1. chalcopyrite LiInSe2, light: 450, lifetime: 1, gap: HSE06, bands: semilocal: a photovoltaic cell's simulation (drift-diffusion, with HSE06's gap and AMSET on r2SCAN's bands) PCE under a 450 nm laser 62.8 %, V_oc under 450 nm laser irradiation 2.06 V, short-circuit responsivity under a 450 nm laser 348 mA/W, FF under 450 nm laser irradiation 87 %